Simulation summary

* low-density a-InGaZnO4 (ρ = 5.24 g/cm³), O atom (bonded to 1 In, 1 Ga and 1 Zn; 2.31 Å from the defect) at an O vacancy (charge +2; the missing O was bonded to 2 Ga and 2 Zn; nearest metals Zn at 1.8 Å, Zn at 2.5 Å, Ga at 2.5 Å, Ga at 2.6 Å and Zn at 3.5 Å): r2SCAN meta-GGA (remark: not checked against measurements; a learned potential made the glass; includes a lasting rearrangement of the glass; without the cell's charged background, about 0.2 eV higher per unit of positive charge; with the core hole its sign may differ) ΔEB(O 1s, initial state) with respect to the pristine-film O average 0.53 eV, change in the atom's initial-state O 1s binding energy on introducing the defect 0.46 eV
* amorphous In-Ga-Zn oxide (In:Ga:Zn = 3:2:1), O atom (neighbours Zn at 2.06 Å (which has 5 O), In at 2.15 Å (5 O), In at 2.16 Å (6 O), In at 2.24 Å (6 O); 2.68 Å from the defect) at interstitial H (charge -1; as H on metal; nearest metals In at 1.9 Å, In at 1.9 Å, Zn at 2.7 Å, In at 3.2 Å and In at 3.3 Å): r2SCAN meta-GGA (remark: not checked against measurements; a learned potential made the glass; usually not the lowest form at this charge; without the cell's charged background, about 0.2 eV higher per unit of positive charge; with the core hole its sign may differ) ΔEB(O 1s, initial state) with respect to the pristine-film O average -0.65 eV, change in the atom's initial-state O 1s binding energy on introducing the defect -0.49 eV
* amorphous indium gallium oxide with an atomic In:Ga ratio of 1:5, O atom (bonded to 2 In and 2 Ga; 2.83 Å from the defect) at an O vacancy (charge 0; the missing O was bonded to 1 In and 2 Ga; nearest metals In at 1.5 Å, Ga at 1.8 Å, Ga at 2.5 Å, Ga at 3.4 Å and Ga at 3.7 Å): r2SCAN meta-GGA (remark: not checked against measurements; a learned potential made the glass; with the core hole its sign may differ) ΔEB(O 1s, initial state) with respect to the pristine-film O average 0.24 eV, change in the atom's initial-state O 1s binding energy on introducing the defect -0.10 eV